Calculated properties

Mg2HgF6 (space group P-31m); G0W0 with spin-orbit coupling; calculated bandgap energy: 6.95 eV
triclinic La2 Mg1 O12 Sr2 Ti3 (space group P1), carriers: electrons; HSE (remark: or more); HSE06 electron effective mass along the heaviest direction: 50 m_e
cubic In4 Se4 Sn1 (space group Pa-3); r²SCAN; B_0: 27 GPa
hexagonal N1 Nb1 (space group P-62m); r²SCAN; magnetic moment per atom: 0.00 Bohr magnetons per atom
cubic Ag7 Pd1 (space group Fm-3m); Meep, on r2SCAN; dense L/S contrast of the mask: 95.8 %; best focus (BF) difference between two pitches on the photomask: 11.3 nm
tetragonal Ni1 O6 Rh1 Te1 (space group P4₂nm); PBEsol+U; static dielectric constant ε_0: 18.4
post-perovskite CaPtO₃; r2SCAN+rVV10; B_0: 176 GPa
cubic V3 Zn1 (space group Pm-3n); GGA-PBEsol; B_0: 182 GPa
hexagonal P1 Sn2 Ti6 (space group P-62m); Ziman's formula (on r2SCAN's electron-phonon coupling, with PBEsol's spin-orbit correction); relative increase in electron-phonon resistivity with temperature at 300 K in r²SCAN (spin-orbit correction included, if any): 0.386 % per K
trigonal Ca1 N2 Zn2 (space group P-3m1); r²SCAN; crystal density: 5.38 g cm⁻³; energy above the convex hull of competing phases: -94 meV per atom; E_coh: 3.46 eV per atom
trigonal Au1 Bi2 Ni1 (space group P-3m1); r2SCAN+rVV10, from the optical spectrum; plasma frequency ω_p of the free electrons: 5.78 eV
monoclinic Ca1 Fe1 La1 O6 Ta1 (space group Pc); HSE06, on the structure from r2SCAN+U, of the electrons alone, at long wavelengths; birefringence: 0.025; index of refraction: 2.082